Calculated properties

- rhombohedral PdHf4C3 in #166: HSE06 hybrid DFT calculated VBM–CBM gap 0.00 eV